Calculated properties

When cristobalite-like boron phosphate ((100)-plane biaxial strain: +3%) is calculated with optB88-vdW, the energy relative to the unstrained cell is 11.99 meV/atom and the mean in-plane stress, positive in tension is 6.057 GPa.

When delta-hafnium nitride (under uniaxial strain of +0.8% in the [110] direction) is calculated with PET-OMat-S (machine-learned potential), the energy relative to the unstrained cell is 0.723 meV/atom and the uniaxial stress, positive in tension is 2.425 GPa.